formula  system  functional  remark  initial-state ΔBE(O 1s) vs. the O mean in the defect-free film [eV]  O 1s BE shift (initial state only, same atom, defective minus pristine) [eV]
low-density amorphous InGaZnO4 (5.53 g/cm³)  O atom (bonded to 1 In and 3 Zn; 3.90 Å from the defect) at an O vacancy (charge 0; the missing O was bonded to 1 Ga and 3 Zn; nearest metals Zn at 1.7 Å, Ga at 1.8 Å, Zn at 2.2 Å, Zn at 3.3 Å and Zn at 3.5 Å)  r2SCAN meta-GGA  not checked against measurements; a learned potential made the glass; with the core hole its sign may differ  0.42  0.00